DFT results

According to LDA, NaCl-type KBr (at 3 GPa) has a conduction-band effective mass of 0.33 mₑ. Experimentally, KBr (Fm-3m) at ambient pressure has an electron mass of 0.7 m_e (polaron mass, low temperature, cyclotron resonance).
According to PBEsol, Be1 Mg1 S4 Zn2 [R3m] has a conduction-band effective mass of 0.22 mₑ.
According to LDA, S2 Zr1 [P2₁/c] (+2.4% biaxial strain parallel to (001)) has a conduction-band effective mass of 0.66 mₑ.
According to LAK, Al4 Hf1 O10 Ti1 [Amm2] (under biaxial strain of +2.4% in the (001) plane, other dimensions fixed) has a conduction-band effective mass of 4.00 mₑ.
According to mBJ, Hf2 K1 O6 Y1 [Amm2] (remark: doubtful) has a conduction-band effective mass of 1.56 mₑ.
At the LDA level, Al2 Ga3 N6 Sc1 [P31m] shows a conduction-band effective mass of 0.24 mₑ.
At the vdW-DF-cx level, vacancy-ordered double perovskite Cs2SnCl6 [Fm-3m] (+2.4% biaxial strain in the (001) plane) shows a conduction-band effective mass of 0.57 mₑ.
At the PBE+D3(BJ) level, B1 N2 Sb1 [R3] shows a conduction-band effective mass of 1.24 mₑ.
According to LDA, an ultrathin sheet of In1 S1 (both in-plane lattice constants changed by +0.5%) has a conduction-band effective mass of 0.37 mₑ.
According to PBEsol, Sr3HfTi2O9 [P4/mmm] (+2.4% uniaxial strain along [001]) has a conduction-band effective mass of 0.60 mₑ.
According to PBEsol, Ga1 N4 Sc3 [C2/m] has a conduction-band effective mass of 0.32 mₑ.
At the WC level, In1 P1 (+2% [111] uniaxial strain) shows a conduction-band effective mass of 0.04 mₑ. As measured, unstrained In1 P1 (zincblende, F-43m) has an electron mass of 0.077 m_e (300 K).
At the LDA level, Cd3 Mg1 Se7 Zn3 [R3m] (+1.5% biaxial strain parallel to (0001)) shows a conduction-band effective mass of 0.08 mₑ.
According to PBEsol, O4 Si1 Sn1 [C2] (under biaxial strain of +2.4% in the (010) plane, other dimensions fixed) has a conduction-band effective mass of 0.64 mₑ.
According to vdW-DF, O6 Sc1 Sr2 Ta1 [Amm2] has a conduction-band effective mass of 0.47 mₑ.
At the PBE+D3(BJ) level, 1T-HfS2 [P-3m1] shows a conduction-band effective mass of 0.55 mₑ.
At the PBEsol level, O2 Si1 [Ima2] (+1.5% biaxial strain parallel to (001)) shows a conduction-band effective mass of 0.60 mₑ. Experimentally, O2 Si1 (amorphous) has an electron mass of 0.5 m_e (film, tunnelling effective mass, thermally grown thin oxide, Fowler-Nordheim tunnelling).
According to PBE, Al3 As5 Ga1 In1 [R3m] has a conduction-band effective mass of 0.05 mₑ.
According to GLLB-SC, trigonal Se [P3₂21] (-0.75% [112̄0] uniaxial strain) has a conduction-band effective mass of 0.23 mₑ.
At the LDA level, Al5 As2 P3 [R3m] shows a conduction-band effective mass of 0.33 mₑ.
At the LDA level, Al2 As1 Sb1 [R3m] shows a conduction-band effective mass of 0.11 mₑ.
According to mBJ, Al4 As3 Sb1 [R3m] (+2.4% biaxial strain parallel to (101̄0)) has a conduction-band effective mass of 0.38 mₑ.
According to r2SCAN+rVV10, C2 Ga1 Nb1 [P6₃mc] has a conduction-band effective mass of 0.32 mₑ.
At the PBE level, Mg3ZnSe4 [Cmmm] shows a conduction-band effective mass of 0.27 mₑ.
At the LDA level, CaCdF4 [P4/mmm] (+0.8% biaxial strain in the (100) plane) shows a conduction-band effective mass of 0.49 mₑ.
According to PBE, Al2 N6 Sc3 Y1 [Cm] (-1% [001] uniaxial strain) has a conduction-band effective mass of 0.30 mₑ.
At the PBE level, Cd2SSe [R3m] (+5.4% shear strain between [11-20] and [0001]) (remark: doubtful: the differences between the cells may be largely numerical noise or rounding) shows a conduction-band effective mass of 0.08 mₑ.
At the TPSS level, Cr1 Cu1 S2 [R3̄m] (-3% [0001] uniaxial strain) shows a conduction-band effective mass of 0.67 mₑ.
At the PBEsol level, Ba8 H2 O1 P4 [I4/mmm] shows a conduction-band effective mass of 0.23 mₑ.
At the PBE level, Br1 In1 [Cmcm] shows a conduction-band effective mass of 0.23 mₑ.
According to PBE, As3 P1 S12 Zr2 [Pm] (+0.75% [001]/[010] shear strain) has a conduction-band effective mass of 0.84 mₑ.
At the PBE level, Ge8 Si7 Sn1 [Cm] shows a conduction-band effective mass of 0.12 mₑ.